Q: What does LAK on r2SCAN geometries give for a Ga atom (bonded to 5 O at 1.83 to 2.26 Å) in amorphous In-Ga-Zn oxide (In:Ga:Zn = 1:2:1) (defect-free, quenched sample 6) (remark: such values missed their lab check; a learned potential made the glass)?
A: The ⁷¹Ga quadrupole coupling constant (C_Q) is -17.8 MHz.

Q: What does LAK on r2SCAN geometries give for a Ga atom (bonded to 4 O; 3.23 Å from the defect) at an O vacancy (charge 0; the missing O was bonded to 2 Ga and 1 Zn; nearest metals Zn at 1.6 Å, Ga at 1.7 Å, Ga at 2.4 Å, Ga at 3.1 Å and Ga at 3.2 Å) in amorphous gallium-zinc oxide (2:1 Ga:Zn) (remark: such values missed their lab check; a learned potential made the glass)?
A: The ⁷¹Ga quadrupole coupling constant (C_Q) is 14.2 MHz.

Q: What does r2SCAN with semicore states give for a Ga atom (bonded to 4 O at 1.86 to 1.92 Å) in amorphous gallium-zinc oxide (1:1 Ga:Zn) (defect-free, quenched sample 6) (remark: such values missed their lab check; a learned potential made the glass)?
A: The ⁷¹Ga quadrupole coupling constant (C_Q) is -17.5 MHz.

Task: estimate the r2SCAN with semicore states result for a Ga atom (bonded to 6 O at 1.93 to 2.08 Å) in Ga₂O₃ (amorphous) (defect-free, quenched sample 8) (remark: such values missed their lab check; a learned potential made the glass).
Answer: ⁷¹Ga quadrupole coupling constant (C_Q) 7.3 MHz

Task: estimate the HSE06 on r2SCAN geometries result for a Ga atom (bonded to 4 O; 2.99 Å from the defect) at interstitial H (charge +1; as a hydroxyl; nearest metals Ga at 2.3 Å, Ga at 2.6 Å, In at 2.6 Å, In at 3.0 Å and Ga at 3.0 Å) in amorphous mixed oxide of indium, gallium and zinc in the atomic proportions 2:3:1 (remark: such values missed their lab check; a learned potential made the glass; the sign means little, as η is near 1).
Answer: ⁷¹Ga quadrupole coupling constant (C_Q) 8.4 MHz

Task: estimate the LAK on r2SCAN geometries result for a Ga atom (bonded to 4 O; 3.13 Å from the defect) at an O vacancy with one H 3.6 Å away (charge -1; as H on metal; the missing O was bonded to 2 In and 1 Zn; the metals nearest to the vacant site are Zn at 1.4 Å, Ga at 1.5 Å, In at 2.4 Å, Zn at 2.9 Å and Zn at 3.5 Å) in amorphous InGaZnO₄ cooled from the melt at 3 K/ps (remark: such values missed their lab check; a learned potential made the glass; metals trap two of the electrons, and in HSE06 such forms are almost never as stable as charge +1).
Answer: ⁷¹Ga quadrupole coupling constant (C_Q) -12.6 MHz

Task: estimate the r2SCAN with semicore states result for a Ga atom (bonded to 5 O at 1.84 to 2.08 Å) in amorphous mixed oxide of indium, gallium and zinc in the atomic proportions 1:4:1 (defect-free, quenched sample 8) (remark: such values missed their lab check; a learned potential made the glass).
Answer: ⁷¹Ga quadrupole coupling constant (C_Q) -18.9 MHz

Q: What does r²SCAN give for a Ga atom (bonded to 5 O; 2.75 Å from the defect) at an O vacancy (charge 0; the missing O was bonded to 3 Ga; nearest metals Ga at 1.4 Å, Ga at 1.7 Å, Ga at 2.8 Å, Ga at 3.1 Å and Ga at 3.3 Å) in amorphous indium-gallium oxide (1:5 In:Ga) (remark: such values missed their lab check; a learned potential made the glass; includes a lasting rearrangement of the glass)?
A: The ⁷¹Ga quadrupole coupling constant (C_Q) is 9.4 MHz and the EFG asymmetry parameter η is 0.62.

Q: What does LAK on r2SCAN geometries give for a Ga atom (bonded to 4 O at 1.79 to 1.90 Å) in amorphous indium-gallium oxide (1:2 In:Ga) (defect-free, quenched sample 6) (remark: such values missed their lab check; a learned potential made the glass; the sign means little, as η is near 1)?
A: The ⁷¹Ga quadrupole coupling constant (C_Q) is -28.0 MHz.

Task: estimate the HSE06 on r2SCAN geometries result for a Ga atom (bonded to 4 O; 3.22 Å from the defect) at an O vacancy (charge 0; the missing O was bonded to 3 Ga; nearest metals Ga at 1.3 Å, Ga at 1.4 Å, Ga at 3.0 Å, Ga at 3.2 Å and Ga at 3.5 Å) in amorphous gallium-zinc oxide (5:1 Ga:Zn) (remark: such values missed their lab check; a learned potential made the glass; includes a lasting rearrangement of the glass).
Answer: ⁷¹Ga quadrupole coupling constant (C_Q) 13.5 MHz

Q: What does LAK on r2SCAN geometries give for a Ga atom (bonded to 5 O at 1.81 to 2.09 Å) in amorphous mixed oxide of indium, gallium and zinc in the atomic proportions 3:2:1 (defect-free, quenched sample 4) (remark: such values missed their lab check; a learned potential made the glass)?
A: The ⁷¹Ga quadrupole coupling constant (C_Q) is -26.1 MHz.

Task: estimate the LAK on r2SCAN geometries result for a Ga atom (bonded to 4 O at 1.81 to 1.92 Å) in amorphous mixed oxide of indium, gallium and zinc in the atomic proportions 2:1:2 (defect-free, quenched sample 5) (remark: such values missed their lab check; a learned potential made the glass; the sign means little, as η is near 1).
Answer: ⁷¹Ga quadrupole coupling constant (C_Q) 19.2 MHz